Calculated properties

| crystal | space group | system | functional | remark | result |
|---|---|---|---|---|---|
| Ni at the Σ5 [001] symmetric tilt grain boundary with (310) boundary plane in fcc Rh | - | substitutional at Rh site, 1.09 solute atoms/nm² | DFT (PBEsol) | the functionals differ on the solute's moment | magnetic moment of the Ni solute 0.00 Bohr magnetons |
| CH2NH2 adsorbed on Co(0001) | - | - | rev-vdW-DF2 | - | total net Bader charge summed over the adsorbate atoms -0.18 e; adsorption-induced work function change at a coverage of one adsorbate per 0.85 nm² -1.15 eV; wavenumber of the stiffest harmonic adsorbate mode 3436 cm^-1 |
| non-crystalline SiO2 with 4.1 surface OH groups per square nanometer | - | (2,4-dimethylpentadienyl)(ethylcyclopentadienyl)ruthenium adsorbed on a full inhibitor layer of (dimethylamino)trimethylsilane (bound by SiMe3(NMe2) + H* → SiC3H9* + C2H7N; 2.8 per nm²), less one molecule per cell,, in-plane cell area 1.45 nm² | transition-state theory on HSE06-D3(BJ)//r2SCAN+rVV10 | not checked against measurements; one patch of a glass that a learned potential made; the slab has a lower form; with estimated vibrations | Arrhenius activation energy of molecular desorption at 250 °C 0.75 eV; log10(k_des/s⁻¹) for molecular desorption at 150 °C 9.9; log10(k_des/s⁻¹) for molecular desorption at 250 °C 11.7; log10(k_des/s⁻¹) for molecular desorption at 350 °C 12.8 |
| clean W(110) | - | C atom (bonded to H and 2 C, and to 3 W of the surface) of intact adsorbed Ru(EtCp)2, coverage = 0.88/nm2 | RPBE ΔSCF on r2SCAN+rVV10 geometries | its lab check passed, but had no case like this; partly dissociated, with a bond stretched by over 18% | C 1s binding energy (referenced to the Fermi level, calibrated to one measured line) 284.72 eV |
| non-crystalline InGaZnO4 carrying 6.9 OH per nm² of surface | - | Al atom (in C2H6Al; bonded to 2 C, and to 2 O of the surface) of the adsorbed product of the step O-H* + AlMe3 → O-AlMe2* + CH4, coverage = 0.86/nm2 | r2SCAN on r2SCAN+rVV10 geometries | one small patch, and a learned potential made the glass; the surface is metastable, as it has a lower form; the product may have lower forms | atoms-in-molecules (AIM) charge on Al in the ground state 2.37 e; Q_Bader of Al (final state, incl. core-hole charge) 2.58 e; change in adsorbate Bader electron population from the ground state to the core-hole state (overestimates electron transfer) 0.25 |
| cubic rhodium aluminide (RhAl) | Pm-3m | isolated 1.8 nm thick (111) slab, 21-layer slab, Al-terminated on both sides | PBEsol on rescaled r2SCAN geometries | this method missed its lab check on elements' work functions | work function Φ 4.62 eV |
| rock-salt YTe | Fm-3m | r2SCAN structure | HSE06 + Boltzmann transport with a constant mean free path | the same calculation in r2SCAN missed its lab check; without dispersion, so weakly bound layers or chains may lie too far apart; the lattice has imaginary phonons at 295 K in one or more functionals | Hall carrier concentration n_H at 295 K (from the magnitude of the mean R_H) 2.13 ×10²² cm⁻³; Hall mobility μ_H at 295 K per nanometer of mean free path 2.42 cm²/Vs |
| amorphous indium gallium zinc oxide with an atomic ratio of In:Ga:Zn = 1:2:1 | - | O atom (bonded to 3 In and 1 Zn at 2.10 to 2.20 Å), defect-free quenched configuration #3 | r2SCAN with semicore states | such values missed their lab check; a learned potential made the glass | NQCC C_Q for ¹⁷O -2.93 MHz |
| the 180° domain wall on (11-20) in wurtzite ZnO | - | the armchair inversion boundary, at -4% biaxial strain across the polar axis | DFT (PBEsol) | not checked against measurements | domain wall energy per unit area 238.2 mJ/m²; domain-wall migration barrier per unit area 216.5 mJ/m²; polarisation difference between the two domains separated by the wall 207.0 μC/cm² |
| amorphous indium gallium zinc oxide with an atomic ratio of In:Ga:Zn = 1:3:6 | - | O atom (bonded to 2 Ga and 2 Zn at 1.85 to 2.16 Å), defect-free quenched configuration #4 | DFT (r2SCAN) | such values missed their lab check; a learned potential made the glass; the sign means little, as η is near 1 | NQCC C_Q for ¹⁷O -3.57 MHz; quadrupolar asymmetry parameter η_Q 0.90 |
| 4H-SiC | P63mc | Fe on Si's site, 4H polytype, charge +1, spin 3/2, on the hexagonal site of Si, about C3v symmetry, nucleus: C with 4 Si at 1.88 to 1.89 Å, 4.74 Å from the atom with the most spin, mean of 3 alike | r2SCAN on HSE06 geometries | the ground state is unsure; in a test radical the isotropic part was over 25% off the all-electron value | carbon-13 contact hyperfine coupling 2.66 MHz; b(¹³C) (where A∥ = a + 2b) 0.67 MHz |
| non-crystalline Al2O3 with 7.2 surface OH groups per square nanometer | - | methylsilane adsorbed, in-plane cell area 1.11 nm² | r2SCAN+rVV10 | includes a surface proton's move; one patch of a glass that a learned potential made; the slab has a lower form | change in the surface-normal dipole moment per cell on adsorption, positive if its positive end is on the vacuum side 0.01 e Å; shift in the adsorption energy due to zero-point vibrations 0.05 eV; ΔS_ads^harm at 250 °C, 1 bar -141 J/(mol K) |
| bare cubic TaN(100), distorted | - | Si atom (in H4NSi2; bonded to H and N, and to 2 N of the surface) of reacted trisilylamine (split into SiH2 (on N and Ta), 3 × H (on Ta) and H4NSi2 (on N and Ta)), coverage 0.65 per nm² | r2SCAN on r2SCAN+rVV10 geometries | the thin slab distorts; the surface is metastable, as it has a lower form; other products may be lower | atoms-in-molecules (AIM) charge on Si in the ground state 2.94 e; Q_Bader of Si (final state, incl. core-hole charge) 2.64 e; change in adsorbate Bader electron population from the ground state to the core-hole state (overestimates electron transfer) 0.89 |
| H dissociation step SiHOC(CH3)(CHC(CH3)(O))(ad) → SiOC(CH3)(CHC(CH3)(O))(ad) + H(ad) on the Si-terminated PtSi(011) slab (bulk cell with b < a < c) | - | - | RPBE//rev-vdW-DF2 | not checked against measurements | ΔE of reaction with adsorbates at infinite separation -0.24 eV |
| the Σ5 (430)/(100)[001] asymmetric tilt grain boundary in rock-salt MgO | - | - | DFT (PBEsol) | from thin grains and few k-points, so it can be tenths of an eV off | position of the highest occupied level relative to the bulk valence band edge -0.01 eV; lowest empty level relative to the bulk CBM -1.11 eV |
| gaseous GaMe(SH)⁻ | - | anion of: methyl(sulfanyl)gallium | ωB97M-V//ωB97X-D3(BJ) | - | spin multiplicity of the ground state 1 |
| the gas-phase dissociative ionization e⁻ + InCl2(NH2) → InCl2⁺ + NH2 + 2 e⁻ | - | - | ωB97M-V//ωB97X-D3(BJ) | not checked against measurements | minimum energy thermochemically required for the reaction at 0 K 11.04 eV |
| hexagonal gallium mononitride (GaN) | P6_3mc | Ga-site Al at an IDB* on the (10-10) plane, net charge 0 e | DFT (r2SCAN) | - | aluminum Bader net charge at the nearest site to the fault plane 2.50 e; d_NN(Al), site closest to fault plane 1.884 angstrom; Q_Bader(Al), far from the fault 2.50 e; nearest-neighbor distance of Al far from the fault 1.896 angstrom; relaxation volume at a bulk-like site far from the fault plane -2.0 Å^3 |
| Hf-doped rutile TiO2 (1 Hf replacing Ti in 8 formula units) | - | (110) film at +2% biaxial strain, space group Cm, the ideal rutile cell's axes a ≤ b | DFT (LDA) | not checked against measurements; for one orientation of the dopants; its symmetry isn't settled | cell length a 4.608 angstrom; b-axis lattice constant 4.608 angstrom; unit cell parameter c 3.015 angstrom; V/Z 31.98 Å^3; largest deviation of α, β or γ from 90° 2.2 ° |
| gas-phase dissociative ionization e⁻ + PGMEA → CH3OCH2CHCH3 + OAc⁺ (rearranged) + 2 e⁻ | - | parent molecule: 1-methoxy-2-propyl acetate | B2GP-PLYP-D3(BJ)//ωB97X-D3(BJ) | this method's mean absolute error is over its lab check's limit | minimum energy thermochemically required for the reaction at 0 K 11.36 eV |
| Si3N4 on the polar planes of GaN | - | Si atom (bonded to 3 N at 1.74 to 1.79 Å and 1 Si at 2.29 Å; 1.5 Å from the defect's centre; 3.4 Å into the amorphous Si3N4 from the interface at the Ga face (0001) of GaN) at an N vacancy (charge +1; 3.7 Å into the amorphous Si3N4 from the interface at the Ga face (0001) of GaN) in a stack | r2SCAN ΔSCF on HSE06 geometries | atoms' shifts narrowly missed their lab check; one small model of the interface; includes a wider rearrangement of the stack; the frozen core made Si's shifts 12% too large in test molecules | XPS binding-energy shift of Si 2p from the same atom's defect-free value -0.36 eV |
| P21/c monoclinic phase of ZrO2 with Bi dopants at 12.5% of cation sites and charge-neutralizing O vacancies at 3.12% of sites | - | stress-free, Zr28Bi4O62 SQS supercell, one configuration | r2SCAN+rVV10 | not checked against measurements; the monoclinic phase is strongly distorted | total energy relative to the ferroelectric orthorhombic phase (Pca21) -4.3 meV per formula unit |
| Al(CH3) adsorbed on the Al/Ni-terminated NiAl(110) surface | - | - | optB88-vdW//rev-vdW-DF2 | the same calculation in rev-vdW-DF2 missed its lab check | formation energy relative to Al(s), CH4(g) and H2(g) -0.39 eV |
| orthorhombic LuPt | Pnma | relaxed using the r2SCAN functional, b the shortest axis and a the longest | PBEsol + Boltzmann transport with a constant mean free path | the same calculation in r2SCAN missed its lab check; a component's sign depends on the scattering that is assumed | ordinary Hall coefficient R_0 at 295 K in a weak field parallel to a (negative for electron-like carriers) -1.17 ×10⁻¹⁰ m³/C; normal Hall coefficient at 295 K (low field along b, negative for n-type conduction) -0.018 ×10⁻¹⁰ m³/C; ordinary Hall resistivity per unit field ρ_H/B at 295 K for weak B along c (negative for electron-like conduction) 1.16 ×10⁻¹⁰ m³/C; orientationally averaged weak-field ordinary Hall coefficient at 295 K -0.009 ×10⁻¹⁰ m³/C |